- clean Rh(111) surface, etch step CHF3(g) → CHF2 (on 1 Rh) + F (on 1 Rh) (CHF3 breaking its C-F bond), lateral cell area of 0.99 nm²: r2SCAN+rVV10 (remark: r2SCAN+rVV10's magnetism here may be an artefact) Bader charge on the reacting Rh atom in the transition state 0.25 e, Bader charge on the reacting C atom in the transition state 1.45 e, Bader charge on the reacting F atom in the transition state -0.63 e